Simulation summary

r2SCAN+rVV10 gives a cubic SrF2 (111)/trigonal La2O2Se (0001) junction a work of separation W_sep of 1.36 J m⁻², a minimum interfacial distance of 2.45 Å and an interfacial dipole energy of 0.152 eV.
r2SCAN+rVV10 predicts that a rhombohedral PdCoO2 (0001)/cubic Sc3InN (100) junction, fit 3 has a work of separation W_sep of 5.44 J m⁻², a minimum interfacial distance of 2.00 Å and a contact potential difference (CPD) of 4.50 eV.
r2SCAN+rVV10 predicts that a hexagonal Ti (0001)/scheelite CaWO4 (112) junction, fit 3 (remark: this method failed a lab check: work of separation) has a work of separation W_sep of 3.07 J m⁻².
r2SCAN+rVV10 gives P-3m1 MgBe2N2(10-11) on F-43m GaAs(100) a work of separation W_sep of 0.639 J m⁻², a minimum interfacial distance of 2.12 Å and an interfacial dipole energy of -1.50 eV.